Computed values

Task: estimate the DFT-HSE06 result for Li4CaP2 in R-3m.
Answer: calculated E_g 1.74 eV

Task: estimate the BEEF-vdW result for MgTaVO2F8 in Cm.
Answer: V/N 15.9 Å³ per atom